We ran HSE06 on a Ga dangling bond (backed by three N) with added H near the interface of SiO2 on GaN(1-100) (depth in GaN = 0.6 Å, relative to interface 1) (remark: one site in one model; the passivant doesn't stay bonded at the defect; the defect moves or rebonds away from this site; this method missed its lab check) and found that its A_iso(69Ga) of the atom with the highest spin population, q = +1 is 3949.9 MHz.